Task: estimate the r²SCAN+rVV10 result for a C atom (in C9H17N2Zr; bonded to 3 H and N; one of 4 alike) of reacted ZrCp(NMe2)3 (split into C9H17FN2Zr (with F from the slab, with no bond to the surface) and C2H6N (on Si)) on (101) facet of SiO2 in the α-cristobalite phase capped with 4.9 F per nm² (0.61 nm⁻² coverage) (remark: other products may be lower).
Answer: smallest bond length d(C–H) 1.09 angstrom, maximum C–H bond length 1.10 angstrom, bond length d(C-N) 1.44 angstrom and height above the topmost non-hydrogen atom of the adsorbate-free surface 2.8 angstrom

Task: estimate the LDA result for polar o-Hf0.5Zr0.5O2 co-doped on the cation sublattice with Y (12.5%) and Mo (6.25%) (stress-free, single Hf13Zr13Y4Mo2O64 special quasirandom structure, collective polarization reversal through the Pbcm intermediate with oxygen crossing the cation planes) (remark: the same calculation in r2SCAN+rVV10 missed its lab check; real films switch at far lower fields).
Answer: forward intrinsic coercive field (maximum-slope estimate from the switching path) 17.8 MV/cm and intrinsic coercive field from the maximum slope of the switching path, backward 18.0 MV/cm

Task: estimate the LAK on r²SCAN geometries result for an O atom (bonded to 3 In; 3.17 Å from the defect) at an O vacancy holding one H (charge +1; as H on metal; the missing O was bonded to 3 In and 1 Ga; nearest metals In at 2.0 Å, In at 2.1 Å, Ga at 2.1 Å, In at 2.7 Å and Ga at 3.7 Å) in amorphous indium-gallium oxide (3:1 In:Ga) (remark: such values missed their lab check; a learned potential made the glass).
Answer: nuclear quadrupole coupling constant C_Q of ¹⁷O 3.32 MHz

Q: What does optB88-vdW//rev-vdW-DF2 give for the reaction 1/2 [ScBr3]2(g) + 4 SiHCl3(g) → ScSi(s) + 3 SiBrCl3(g) + 1/2 H2(g) + 3 HCl(g) (remark: this method missed its lab check, putting depositions too far uphill)?
A: The reaction energy from total electronic energies is 4.11 eV, the thermodynamic driving force as ΔG of reaction at 200 °C, each gas at 1 bar is 3.00 eV, the thermodynamic driving force as ΔG of reaction at 300 °C, each gas at 1 bar is 2.79 eV and the thermodynamic driving force as ΔG of reaction at 400 °C, each gas at 1 bar is 2.58 eV.

Task: estimate the PBEsol ΔSCF on r²SCAN+rVV10 geometries result for a surface As atom (bonded to 3 Ga, and to Al of the adsorbate; 0.2 Å below the adsorbate-free surface's top heavy atom) beside intact adsorbed AlEt3 on bare GaAs(110) surface (0.74 nm⁻² coverage) (remark: its lab check passed, but had no case like this; partly dissociated, with a bond stretched by over 18%).
Answer: arsenic 3d5/2 core-electron binding energy shift (ΔCEBE) from the same level in the substrate 0.20 eV

Task: estimate the LAK on r²SCAN geometries result for a Ga atom (bonded to 5 O; 3.53 Å from the defect) at an O vacancy (charge 0; the missing O was bonded to 1 In, 1 Ga and 1 Zn; nearest metals Ga at 1.5 Å, In at 1.8 Å, Zn at 2.5 Å, Ga at 3.3 Å and Ga at 3.5 Å) in amorphous In-Ga-Zn oxide (In:Ga:Zn = 1:4:1) (remark: such values missed their lab check; a learned potential made the glass).
Answer: ⁷¹Ga QCC (C_Q) -15.3 MHz

Q: What does PBE0-D3(BJ)/SMD//B3LYP-D4 give for acid hydrolysis of the Si–Ge bond in the SiGe cluster model SiH(GeH3)(OH)-GeH3 by aqueous H3O⁺ (3 extra explicit H2O, [etchant] = 1 M, direct route, no adduct) (remark: this method missed its lab check; probably too high, as the hydronium must stay beside the bond)?
A: The free energy of the pre-reaction complex with respect to the isolated reactants at 25 °C is 22.0 kJ mol⁻¹, the ΔG(separated reactants → TS1) at 25 °C for Si–Ge cleavage with Si–O formation and H transfer is 135.6 kJ mol⁻¹, the Gibbs energy with respect to the infinitely separated reactants of the intermediate with the bond cleaved and a new group attached to the centre at 25 °C is 116.4 kJ mol⁻¹ and the Gibbs free energy of the product complex relative to the separated reactants at 25 °C is -27.1 kJ mol⁻¹.

Task: estimate the ωB97X-D3(BJ) result for the reactant complex of the gas-phase ligand exchange Cu(acac)2 + SiCl4 → Cu(acac)Cl + SiCl3OC(CH3)(CHC(CH3)(O)) (doublet; acac: acetylacetonate).
Answer: interatomic distance R(Cu-O) for the bond cleaved during the reaction 1.92 angstrom, Mayer bond order (MBO) of the Cu–O bond cleaved during the reaction 1.15, interatomic distance R(Si-Cl) for the bond cleaved during the reaction 2.02 angstrom, Mayer bond order (MBO) of the Si–Cl bond cleaved during the reaction 1.22, Cu–Cl distance (bond formed in the reaction) 3.03 angstrom and Mayer bond order for the copper–chlorine bond established in the course of the reaction 0.05

Q: What does rev-vdW-DF2 give for the band of the antisymmetric Ge-H stretch of GeH3 bonded to Ge (2 modes per cell) at the reacting site after the step Ge2H6(g) → GeH3* + GeH3* (at two bonded surface atoms (bare Ge and bare Ge)) on otherwise hydrogen-terminated Si(110) surface (1.3 nm² per periodic cell) (remark: not checked against measurements; the product may have lower forms)?
A: The IR intensity per cell with the field normal to the surface is 1.1 km/mol.

Task: estimate the r²SCAN on HSE06 geometries result for Al on Ga's site next to Mn on Ga's site in wurtzite GaN (space group P63mc) (charge 0, spin 2, about Cs symmetry, nucleus: Ga with 4 N at 1.95 Å, 3.18 Å from the atom with the most spin, mean of 2 alike) (remark: the isotropic part lacks core polarization; in a test radical the isotropic part was over 25% off the all-electron value).
Answer: isotropic hyperfine parameter a(⁶⁹Ga) 18.0 MHz and ⁶⁹Ga anisotropic hyperfine parameter b (A∥ = a + 2b) 0.85 MHz

Q: What does ωB97M-V/SMD//B3LYP-D4 give for the aqueous transformation of the reactants HCl and Ga(OH)2(NHGaF2(H2O))(H2O) into the products Ga(OH)2(NH2)(H2O) and GaF2Cl(H2O) (pure water as a continuum only, non-dissociated solutes at 1 mol/L) (remark: checked against only a few measurements)?
A: The Gibbs free energy of reaction at 25 °C is -61.5 kJ mol⁻¹ and the electronic energy of reaction is -49.8 kJ mol⁻¹.

Q: What does PBEsol ΔSCF on HSE06 geometries give for an O atom (bonded to 2 Si at 1.62 to 1.69 Å with an angle of 154°; 2.2 Å from the defect's centre; 1.9 Å into the Si from the interface) at a Si vacancy (charge -1; spin moment 1 μB; 2.1 Å into the Si from the interface) in a stack of SiO2 on Si(001) under 1.5% biaxial tension (remark: atoms' shifts narrowly missed their lab check; one small model of the interface; the mean of any spin-split line; atoms move off their sites)?
A: The O 1s BE shift vs. the same atom without the defect is -0.92 eV.

Task: estimate the RPBE//rev-vdW-DF2 result for HCO* on Ir(111) at an EtCp precoverage of 1.9 nm⁻² (slab cell with a surface area of 1.61 nm²) (remark: the same calculation in rev-vdW-DF2 missed its lab check on clean surfaces; the clean surface's cell may differ in width).
Answer: adsorption energy difference from the bare surface (positive if weaker) 0.19 eV

Q: What does RPBE//rev-vdW-DF2 give for the reaction Si2Cl6* → 2 SiCl3* on Si-terminated Mo3Si(110) precovered with 3.0 CO per nm² (1.35 nm² cell) (remark: DFT didn't follow the whole path; it binds differently on the clean surface; the clean surface's value is doubtful)?
A: The E_TS(covered) − E_TS(clean), both relative to the gas phase is 0.30 eV.

Q: What does r²SCAN on HSE06 geometries give for a nitrogen-for-oxygen substitution paired with a nitrogen-for-oxygen substitution in α-quartz GeO2 (space group P3_121) (charge +1, spin 1/2, about C1 symmetry, nucleus: Ge with 3 O at 1.71 to 1.74 Å and 1 N at 1.92 Å, 2.72 Å from the atom with the most spin) (remark: the isotropic part lacks core polarization)?
A: The isotropic component of the germanium-73 hyperfine tensor is 7.76 MHz and the uniaxial part (A∥ − A_iso)/2 of the Ge-73 hyperfine tensor is 0.43 MHz.

Task: estimate the PBEsol result for zinc blende AlN co-doped with 16.7% Be and 16.7% Si on the cation sites (unstressed, disorder represented by a single Al32Be8Si8N48 quasirandom cell) (remark: not checked against measurements).
Answer: lattice constant a 4.279 angstrom

Task: estimate the HISS result for a carbon-for-oxygen substitution paired with a lanthanum-for-hafnium substitution in m-HfO2 (O site surrounded by 4 Hf atoms averaging 2.20 Å away, m_tot(q = -2) = 1 μB, m_tot(q = -3) = 0 μB, q = -3 not in its ground-state configuration) (remark: the pair isn't bound at some charges; such barriers missed their lab check, and real ones can be far lower).
Answer: classical electron-capture energy barrier from the crossing of the configuration-coordinate curves, initial charge -2 0.21 eV and Marcus activation energy for electron capture by the defect in charge state -2 0.19 eV

Q: What does HSE06+D3(BJ) give for a vacant O site near the amorphous HfO2/monolayer WS2 interface (interface 2, depth 2.2 Å into a-HfO2, 3 hafnium neighbors) (remark: one site in one model)?
A: The net spin magnetic moment in charge state +2 is 0.00 Bohr magnetons and the smallest Hf-Hf interatomic distance across the vacant site (charge state +2) is 3.32 angstrom.

Q: What does PBEsol on HSE06 geometries give for a cobalt-for-lanthanum substitution in hexagonal La2O3 (charge +1, spin 5/2, about C3v symmetry, nucleus: La with 7 O at 2.34 to 2.82 Å, 5.34 Å from the atom with the most spin) (remark: hardly checked against measurements for such a metal; the isotropic part lacks core polarization)?
A: The A_iso(¹³⁹La) is -0.20 MHz and the ¹³⁹La dipolar hyperfine term A_dip (A∥ = A_iso + 2A_dip) is 0.17 MHz.

Q: What does r²SCAN+rVV10 give for O2 adsorbed on the clean Ni(100) surface (1.04 intact molecules per nm²) (remark: this method missed its lab check; at best metastable, as a reacted form is lower in r2SCAN+rVV10)?
A: The ΔE_ads (negative means binding) is -1.15 eV.

Task: estimate the r²SCAN+rVV10 result for ferroelectric t-PbTiO3(001) (P4mm) between (001)-oriented iron plates with no voltage across them (monodomain ferroelectric of 17 cation planes with TiO2 terminations, bcc iron epitaxially strained to it, atomically sharp interfaces) (remark: not checked against measurements; carriers spilled into the film in r2SCAN+rVV10, so barriers and fields reflect a pinned band edge, not the interface).
Answer: film-center-to-bulk ratio of out-of-plane polarization 91 %

Task: estimate the r2SCAN result for an interstitial O2 molecule in amorphous In-Zn oxide (In:Zn = 1:1) (at a site beside a void where it rests at charge 0 as a triplet O2 molecule, with O bonded to Zn at 2.30 Å, In at 2.46 Å, and O bonded to Zn at 2.47 Å) (remark: a learned potential made the glass; not checked against measurements, and a related check on crystals missed; one site in one model; includes a lasting rearrangement of the glass).
Answer: (-/2-) charge transition level below the CBM 0.47 eV

Q: What does HISS give for a molybdenum-for-aluminum substitution in alpha-Al2O3 (space group R-3c) (spin state with total moment 2 μB for defect charge +1 and 3 μB for defect charge 0) (remark: this method missed its lab check)?
A: The (+/0) charge transition level above the VBM is 3.90 eV and the (+/0) charge transition level below the CBM is 5.55 eV.

Q: What does transition-state theory on RPBE//r²SCAN+rVV10 give for the ligand transfer F* + SiCl2(CH3)2 → Cl* + SiFCl(CH3)2, which hands Cl to a top Pb atom (originally bonded to 7 F) on (111)-oriented β-PbF2 surface (1.35 nm² slab cell) (remark: r2SCAN+rVV10 missed its lab check on barriers; a barrierless path may exist; a lower path may exist)?
A: The common logarithm of the reaction frequency per free site in s⁻¹ at 150 °C, gas supplied at 1 Torr is -12.4, the common logarithm of the reaction frequency per free site in s⁻¹ at 250 °C, gas supplied at 1 Torr is -9.9 and the common logarithm of the reaction frequency per free site in s⁻¹ at 350 °C, gas supplied at 1 Torr is -8.2.